orthorhombic Bi$_2$Fe$_4$O$_9$ (space group #55), neutral vacancy on the Bi sublattice, Bi-rich
functional: r2SCAN+U
formation energy: 6.60 eV

α-Ga$_4$GeO$_8$, O interstitial
functional: r2SCAN with HSE06 band edges
unpaired electrons (charge +2): 0.00
unpaired electrons (charge +1): 1
unpaired electrons (charge 0): 0.00
unpaired electrons (charge -2): 0.00

4H-carborundum, F interstitial migration, q = -1
functional: RPA+ on r2SCAN's orbitals
remark: this method missed its lab check
migration barrier (within the (0 0 1) plane): 2.72 eV

ScIn(AsO4)2 (space group I-4m2), (101) surface, ending in In over 2 O, from the bulk band edges
functional: r2SCAN meta-GGA
electron affinity: 3.57 eV

monoclinic zirconium(IV) oxide, defect pair of an Al substitutional on Zr and a Si substitutional on Zr
functional: HSE06 hybrid DFT
transition level above valence band (0/-1): 1.04 eV
transition level below conduction band (0/-1): 4.17 eV

scheelite-type zirconium orthogermanate, F substitutional on O
functional: r2SCAN with HSE06 band edges
zero phonon line (hole capture at charge -1): 4.47 eV
relaxation energy (hole capture at charge -1): 1.26 eV
mean phonon energy (hole capture at charge -1): 70 meV
lower bound on the Huang Rhys factor (hole capture at charge -1): 18.0
classical barrier to nonradiative capture (hole capture at charge -1): 2.05 eV
emission peak if radiative (hole capture at charge -1): 3.21 eV

cubic diindium trioxide, vacancy on the O sublattice
functional: r2SCAN with HSE06 band edges
remark: further charges may be stable
zero phonon line (hole capture at charge +1): 2.37 eV
relaxation energy (hole capture at charge +1): 0.55 eV
mean phonon energy (hole capture at charge +1): 42 meV
lower bound on the Huang Rhys factor (hole capture at charge +1): 12.9
classical barrier to nonradiative capture (hole capture at charge +1): 1.51 eV
emission peak if radiative (hole capture at charge +1): 1.82 eV

orthorhombic MgAl$_2$S$_4$ (magnesium thioaluminate) (space group #62), Eu substitutional on Mg
functional: r2SCAN with HSE06 band edges
unpaired electrons (charge +1): 6
unpaired electrons (charge 0): 7

rhombohedral ordered MgBr$_{0.5}$Cl$_{1.5}$ (space group #166), S substitutional on Cl
functional: DD-RSH-CAM
remark: further charges may be stable
transition level above valence band (+3/+1): 1.86 eV
transition level below conduction band (+3/+1): 6.56 eV
transition level above valence band (+1/0): 2.36 eV
transition level below conduction band (+1/0): 6.06 eV
transition level above valence band (0/-1): 3.71 eV
transition level below conduction band (0/-1): 4.70 eV

monoclinic ScGaO$_3$ (space group #15), (110) surface, terminated by O over Sc, from the bulk band edges
functional: r2SCAN meta-GGA
electron affinity: 2.85 eV

monoclinic KAgHfTe$_2$Se (space group #11), vacancy on the K sublattice
functional: r2SCAN+rVV10 with HSE06 band edges
transition level above valence band (0/-1): 0.03 eV
transition level below conduction band (0/-1): 0.59 eV

hexagonal CaNi$_5$ (space group #191), (10$\bar{1}$1) surface, terminated by a half layer of Ni over CaNi$_2$
functional: r2SCAN meta-GGA
work function: 3.69 eV

MgAs4 (space group P41212), Se on As's site, site 8b at 0.02 0.9 0.13
functional: r2SCAN with HSE06 band edges
transition level above valence band (+1/0): 1.02 eV
transition level below conduction band (+1/0): 0.45 eV
transition level above valence band (0/-1): 1.36 eV
transition level below conduction band (0/-1): 0.11 eV

Magnéli phase V$_9$O$_{17}$, (1$\bar{1}$1) surface, terminated by O over 2 O and 2 V
functional: r2SCAN meta-GGA
work function: 4.56 eV

Cd$_x$Ag$_{1-x}$S (x = 0.75) (space group #186), disordered solid solution
functional: r2SCAN+rVV10
mean nearest neighbour distances (Cd–S): 2.52 Å
mean nearest neighbour distances (Ag–S): 2.47 Å

TiP2O6F2 (space group P-3)
functional: r2SCAN+rVV10
energy above hull: 0.0 meV/atom
cohesive energy: 5.64 eV/atom
density: 2.89 g/cm³